DFT results

Si0.5Ge0.5(100)(2×1) with one H at each end of every dimer, after taking up 3.3 × 10¹⁴ HF/cm², recoil ejection of F from the surface, 8.195 eV primary knock-on atom F in the topmost position, 1 F–Si bond to the slab, directed along the normal toward vacuum, 1.22 nm² cell, 0 K, one simulation
functional: r2SCAN molecular dynamics
kinetic energy of the F along the normal (at 6.14 fs): 6.45 eV
kinetic energy of the F along the normal (at 13.36 fs): 4.30 eV
kinetic energy of the F along the normal (at 22.06 fs): 2.75 eV
kinetic energy of the F along the normal (at 31.06 fs): 1.88 eV
kinetic energy of the F along the normal (at 44.56 fs): 1.25 eV
kinetic energy of the F along the normal (at 59.56 fs): 0.93 eV

initially bare cubic TaN(100), then modified (added F: 5.2 per nm²), recoil ejection of F from the surface, 6.21 eV primary knock-on atom F in the topmost position, 1 F–Ta bond to the slab, directed along the normal toward vacuum, 0.77 nm² cell, 0 K, one simulation
functional: r2SCAN molecular dynamics
remark: the fragment may still share charge with the slab where its flight was stopped
kinetic energy of the F along the normal (at 7.09 fs): 4.76 eV
kinetic energy of the F along the normal (at 15.59 fs): 3.07 eV
kinetic energy of the F along the normal (at 24.29 fs): 2.11 eV
kinetic energy of the F along the normal (at 36.88 fs): 1.53 eV
kinetic energy of the F along the normal (at 51.23 fs): 1.24 eV

initially bare diamond(100), with symmetric dimers (2×1), then modified (added F: 15.8 per nm²), recoil ejection of F from the surface, 5.482 eV primary knock-on atom F in the topmost position, 1 F–C bond to the slab, directed along the normal toward vacuum, 1.01 nm² cell, 0 K, one simulation
functional: r2SCAN molecular dynamics
kinetic energy of the F along the normal (at 7.74 fs): 3.53 eV
kinetic energy of the F along the normal (at 18.48 fs): 1.37 eV
kinetic energy of the F along the normal (at 36.38 fs): 0.53 eV
kinetic energy of the F along the normal (at 59.78 fs): 0.33 eV
kinetic energy of the F along the normal (at 88.37 fs): 0.25 eV

fluorinated (-111) facet of m-ZrO2 carrying 18.0 F per nm², recoil ejection of F from the surface, individual trajectory of fluorine recoiling perpendicularly outward from 0.86 Å below the slab's highest atom, initial kinetic energy 8.146 eV, 2 F–Zr bonds to the surface, 0 K, 1.33 nm² cell
functional: r2SCAN molecular dynamics
kinetic energy of the F along the normal (at 6.07 fs): 6.93 eV
kinetic energy of the F along the normal (at 12.95 fs): 4.96 eV
kinetic energy of the F along the normal (at 19.68 fs): 3.60 eV
kinetic energy of the F along the normal (at 29.31 fs): 2.41 eV
kinetic energy of the F along the normal (at 40.81 fs): 1.76 eV
kinetic energy of the F along the normal (at 53.88 fs): 1.42 eV

bare MgO(100) modified by 2:1 F-for-O replacement (2.8/nm²), recoil ejection of F from the surface, individual trajectory of fluorine recoiling perpendicularly outward from 2.01 Å below the slab's highest atom, initial kinetic energy 17.41 eV, 4 F–Mg bonds to the surface, 0 K, 1.41 nm² cell
functional: r2SCAN molecular dynamics
kinetic energy of the F along the normal (at 4.09 fs): 16.38 eV
kinetic energy of the F along the normal (at 8.42 fs): 13.47 eV
kinetic energy of the F along the normal (at 12.45 fs): 10.22 eV
kinetic energy of the F along the normal (at 17.79 fs): 7.78 eV
kinetic energy of the F along the normal (at 24.25 fs): 6.43 eV
kinetic energy of the F along the normal (at 29.97 fs): 5.51 eV